amorphous SiO2 with 4.1 OH/nm², band of the O-H stretch of hydrogen-bonded OH bonded to Si (one mode per cell) at the reacting site after the step O-H* + (O)2MoCl3* → (O)3MoCl2* + HCl (earlier: MoCl5 binds at O-H and loses Cl as HCl, then the grafted group loses Cl as HCl to another O-H), 1.5 nm² cell
functional: rev-vdW-DF2
remark: not checked against measurements; one small patch, and a learned potential made the glass; the product may have lower forms
IR intensity per cell with the field normal to the surface: 9.2 km/mol